compound & system & theory & remark & result \\
\hline
In_As near the HfO$_2$/InAs(001) interface with In termination of the InAs & 8.2 Å into the InAs from interface 1, the upper cation-terminated (001) face of InAs against HfO$_2$, site bonded to 4 In & HSE06 & one site in one model; this method missed its lab check & isotropic In-115 hyperfine coupling of the atom with the most spin (charge state +1) -201.5 MHz \\
Zn interstitial at the a-SiO$_2$/a-InGaZnO$_4$ interface, structural model 2 & depth of 0.7 Å in amorphous SiO$_2$ from interface 1, 4 O neighbor(s) in charge state +2, 4 O neighbor(s) in charge state 0 & HSE06 & one site in one model; this method missed its lab check & isotropic In-115 hyperfine coupling of the atom with the most spin (charge state +1) 10270.2 MHz \\
H interstitial adjacent to the In-terminated InAs(001)/Al$_2$O$_3$ interface & 2.0 Å into the InAs from interface 2, the lower cation-terminated (001) face of InAs against Al2O3, bonded to 1 As at charge +1, bonded to 1 In at charge -1 & HSE06 & one site in one model; this method missed its lab check & isotropic In-115 hyperfine coupling of the atom with the most spin (charge state 0) 2069.8 MHz \\
substitutional C on an O site with added H near the amorphous HfO$_2$/amorphous InGaZnO$_4$ interface & within non-crystalline InGaZnO$_4$, 0.9 Å from interface no. 1 & HSE06 & one site in one model; this method missed its lab check & isotropic In-115 hyperfine coupling of the atom with the most spin (charge state +4) 6275.2 MHz \\
near-interface V_Ga at Al$_2$O$_3$/In$_{0.5}$Ga$_{0.5}$As(110) & In$_{0.5}$Ga$_{0.5}$As side of interface 2, 9.1 Å in, lower In$_{0.5}$Ga$_{0.5}$As (110) face against Al$_2$O$_3$, 4 As first neighbours & HSE06 & one site in one model; the defect moves or rebonds away from this site; this method missed its lab check & isotropic In-115 hyperfine coupling of the atom with the most spin (charge state +2) 1006.7 MHz \\